InGaZnO4 quenched into the amorphous state at 270 K ps⁻¹, Zn atom (with a share of the trapped electrons; neighbours O at 1.97, 2.13 and 2.17 Å; nearest metal In at 2.63 Å; 1.83 Å from the defect) at an O vacancy holding one H (charge -1; as H on metal; the missing O was bonded to 2 In, 1 Ga and 1 Zn; nearest metals Zn at 1.8 Å, In at 1.8 Å, Ga at 1.9 Å, In at 2.7 Å and Ga at 3.3 Å) by HSE06 ΔSCF on r²SCAN geometries (remark: not checked against measurements; a learned potential made the glass; it may ionize in a larger cell; metals trap two of the electrons, and in HSE06 such forms are almost never as stable as charge +1; includes a lasting rearrangement of the glass; without the cell's charged background, about 0.2 eV higher per unit of positive charge) -> Zn 2p chemical shift in binding energy, referenced to the average of all Zn sites in the defect-free film -0.11 eV
α-quartz silica, V(O)–V(Si) center, charge 0, atom: O with 2 Si at 1.59 Å, 2.5 Å from the defect by r²SCAN ΔSCF (remark: such values missed their lab check; the pair came apart as it relaxed) -> O 1s core-electron binding energy shift (ΔCEBE) relative to the pristine lattice -0.22 eV, initial-state term of ΔE_B(O 1s) (defective minus perfect crystal) -0.28 eV, final-state contribution to the O 1s core-level shift relative to the perfect crystal 0.06 eV
isolated neutral Na–Lu atom pair, vs. E_cm, classical scattering on the repulsive part of V(r), lowest state found by scalar-relativistic ωB97M-V (remark: not checked against measurements) -> momentum-transfer cross section at 100 eV 3.58 Å², momentum-transfer cross section at 300 eV 2.05 Å², momentum-transfer cross section at 1000 eV 1.06 Å², momentum-transfer cross section at 3000 eV 0.531 Å²
N(CH3)3 on Rh(111) with 11.9 preadsorbed AlF per nm², periodic surface cell of 1.01 square nanometres by rev-vdW-DF2 (remark: the search may have missed a lower arrangement of the layer) -> net Bader charge of the adsorbate 0.04 e, adsorbate-induced work function change -0.24 eV, largest harmonic frequency of the adsorbed species 3018 cm^-1
initially clean monoclinic ZrO2(-111) with 1.5 HBr per nm² adsorbed, removal of one surface atom as H2O(g), in-plane supercell area: 1.33 nm2 by r²SCAN+rVV10 (remark: not checked against measurements; an upper bound) -> minimum removal energy over the sites sampled, any ligands coming from the surface 2.79 eV
silicon-I, H(i) center, net spin moment: 0 μB for charge +1, 1 μB for charge 0 by HISS (remark: one charge is never the lowest (negative U); from an extrapolated curve; such barriers missed their lab check, and real ones can be far lower) -> classical electron capture barrier at charge +1 from the configuration coordinate diagram 0.13 eV
SiH2SiH2 adsorbed on the Si-terminated C54 TiSi2(111) surface by rev-vdW-DF2 -> shortest Si-Si bond length at the adsorbate/surface interface 2.47 angstrom, minimum adsorbate–surface Si–Ti distance 2.71 angstrom, longest silicon-hydrogen bond length in the adsorbate 1.51 angstrom, intramolecular Si–Si bond length of the adsorbed species 2.39 angstrom
amorphous In-Ga-Zn oxide (In:Ga:Zn = 1:3:6), O atom (neighbours Ga at 1.90 Å (which has 4 O), Zn at 1.99 Å (4 O), Zn at 2.02 Å (4 O), Zn at 2.10 Å (5 O)), defect-free, quenched sample 4, 1 eV broadening, energy scale calibrated to ZnO's measured peak by r²SCAN with a full core hole (remark: not checked against measurements; a learned potential made the glass) -> oxygen K-edge photoabsorption cross section at peak 1 of 3 1.06 Mb, O K-edge XAS peak cross-section (peak 2 of 3) 0.92 Mb, O K-edge XAS peak height (absolute cross section, 3rd of 3 peaks) 0.46 Mb
a free-standing (011) film of 8 cation layers cut from polar orthorhombic (Pca21) HfO2, polar axis c, at +3% biaxial strain, with 1 × (OH⁻ added on the positive face and H⁺ added on the negative face) per 39 Å² cell by HSE06 on r²SCAN+rVV10 geometries (remark: not checked against measurements; sensitive to the arrangement of H) -> vacuum level offset ΔE_vac (positive polar face minus negative polar face) 1.99 eV
polar orthorhombic ZrO2 (space group Pca2_1) with 3.12% of the cations replaced by Sc and 1.56% of the anions replaced by Cl, relaxed lattice parameters and positions (zero stress), one Zr31ScO63Cl SQS, no configurational averaging by DFT (PBEsol) (remark: not checked against measurements) -> average high-frequency dielectric constant ε_∞ 5.54
gaseous SnClI2, name: chlorodiiodotin by PBE0-D3(BJ)//ωB97X-D3(BJ) (remark: not checked against measurements) -> vertical ionization potential 8.56 eV, adiabatic IP 7.98 eV, adiabatic electron affinity (EA_a) 3.85 eV
wurtzite Al0.75Sc0.25N with B on 8.33% of the cation sites, (0001) film at -1% biaxial strain, one quasi-random Al32Sc12B4N48 cell, uniform polarization reversal through the layered hexagonal structure by DFT (r2SCAN) (remark: the same calculation in r2SCAN+rVV10 missed its lab check; real films switch at far lower fields) -> forward intrinsic coercive field (maximum-slope estimate from the switching path) 23.9 MV/cm, intrinsic coercive field for backward switching, from the steepest slope of the energy path 25.8 MV/cm